DD-PBE0 on HSE06 geometries predicts that an iron dopant on a gallium site ($\mathrm{Fe_{Ga}}$) in hexagonal GaN (charge -1, spin 2, about Cs symmetry, nucleus: Ga with 4 N at 1.91 to 1.97 Å, 3.18 Å from the atom with the most spin, mean of 2 alike) has a ⁶⁹Ga quadrupole coupling constant of -13.5 MHz and a Voronoi spin population of the atom of 0.004 electrons. HSE06 hybrid DFT predicts that the vacancy–gallium complex ($\mathrm{V_{In}}$–$\mathrm{Ga_{Zn}}$) in monoclinic ZnGaInO$_4$ [P2/m] (Ga and Zn ordered in rows, charge -1, spin 1/2, on the In site with 6 O at a mean 2.19 Å, about Cs symmetry, nucleus: Ga with 4 O at 1.81 to 1.90 Å, part of the defect, 5.72 Å from the atom with the most spin) has a ⁶⁹Ga quadrupole coupling constant of -12.8 MHz, a η$_{EFG}$ of 0.45 and a Voronoi spin population of the atom of 0.000 electrons. HSE06 hybrid DFT gives C on O's site in β-Ga2O3 [C2/m] (charge +3, spin 1/2, on the O site with 3 Ga at a mean 1.91 Å, about C1 symmetry, nucleus: Ga with 3 O at 1.81 to 1.86 Å and 1 C at 2.01 Å, 2.01 Å from the atom with the most spin) (remark: this charge is never the stable one) a ⁶⁹Ga quadrupole coupling constant of -36.1 MHz, a η$_{EFG}$ of 0.80, a Voronoi spin population of the atom of 0.017 electrons, a s-orbital spin population in the atom's PAW sphere of 0.003 electrons, a l = 1 component of the spin population in the atom's PAW sphere of 0.007 electrons and a d-orbital spin population in the atom's PAW sphere of 0.013 electrons.